DFT results

Formula & Space group & Method & ΔE$_f$ [eV per atom] \\
\hline
ScMnGe & P4/nmm & r²SCAN & -0.66 \\
Cs$_2$HgPt$_2$Se$_4$ & Fmmm & HSEsol & -0.74 \\
ZrNi$_2$Ge$_2$ & I4/mmm & r²SCAN & -0.58 \\
CaPb$_2$TeO$_6$ & R$\bar{3}$ & HSE & -1.53 \\
LiBa$_3$Ru & P6$_3$/mmc & r2SCAN+rVV10 & 0.17 \\
Na2ZnS2 & Ibam & GGA-PBEsol & -0.99 \\
CsSrBi & P-62m & r2SCAN+rVV10 & -0.77 \\
PdInSn2 & Cmce & r²SCAN & -0.27 \\
Sr2NbMoO6 & P4/mbm & r²SCAN & -2.90 \\
Cr$_4$O$_3$(AsO$_4$)$_2$ & P$\bar{1}$ & r2SCAN+U & -1.89 \\
ScZrNi & Fmmm & GGA-PBE & -0.31 \\
Cr$_2$MoO$_5$(OH) & Pmn2$_1$ & r2SCAN+U & -2.02 \\